Task: estimate the PBEsol on r²SCAN+rVV10 geometries result for an unsupported 8-cation-layer (110) slab cleaved from ferroelectric o-HfO2 (Pca21) (polar along c, each face carrying 2 H2O per 36 Å² surface cell) (remark: not checked against measurements; sensitive to the arrangement of H).
Answer: abs. face-to-face vacuum-level offset 0.01 eV